Simulation summary

crystal; space group; functional; 589 nm refractive index for polarization 8° off the c-axis; refractive index at 589 nm nearly normal to the bc plane; nb(589 nm)
CuNiO₁₂V₄; #5; r2SCAN+U shifted to the HSE06 gap; 2.02; 2.16; 2.16